ordered GeS$_{0.6}$Se$_{0.4}$ in Immm by DFT-HSE06 (remark: doubtful: it includes the strain energy of another functional's geometry) => formation energy -0.1 eV/atom
Ga$_5$NAs$_4$ in I$\bar{4}$ by r2SCAN+SOC => formation energy -0.4 eV/atom